DFT results

SnGe2Si in I-42d, temperature: 300, doping: 20; r2SCAN with spin-orbit coupling; transport effective mass of electrons for n = 10²⁰ cm⁻³ at 300 K 0.18 m₀; n-type PF_max (300 K, τ = 10 fs) 20.5 μW/(cm K²); n-type PF_max (best axis, 300 K, τ = 10 fs) 23.2 μW/(cm K²); hole m*_cond at p = 10²⁰ cm⁻³ and 300 K 0.32 m₀; p-type PF_max (300 K, τ = 10 fs) 5.9 μW/(cm K²); maximum p-type power factor along the best axis at 300 K (τ = 10 fs) 6.2 μW/(cm K²)
Li4BaAs2 in R-3m, temperature: 300, doping: 20; r2SCAN with spin-orbit coupling; transport effective mass of electrons for n = 10²⁰ cm⁻³ at 300 K 0.46 m₀; n-type PF_max (300 K, τ = 10 fs) 10.5 μW/(cm K²); n-type PF_max (best axis, 300 K, τ = 10 fs) 11.9 μW/(cm K²); hole m*_cond at p = 10²⁰ cm⁻³ and 300 K 0.76 m₀; p-type PF_max (300 K, τ = 10 fs) 5.4 μW/(cm K²); maximum p-type power factor along the best axis at 300 K (τ = 10 fs) 6.3 μW/(cm K²)
hexagonal ScAl3C3 in P6_3/mmc, temperature: 300, doping: 20; r²SCAN; transport effective mass of electrons for n = 10²⁰ cm⁻³ at 300 K 0.40 m₀; Fermi surface complexity factor at 300 K for an electron concentration of 10²⁰ cm⁻³ 4.6; n-type PF_max (300 K, τ = 10 fs) 12.4 μW/(cm K²); n-type PF_max (best axis, 300 K, τ = 10 fs) 15.6 μW/(cm K²); ratio of the maximum n-type power factor along the best axis to the worst-axis power factor at the same carrier concentration and 300 K 2.6; hole m*_cond at p = 10²⁰ cm⁻³ and 300 K 0.42 m₀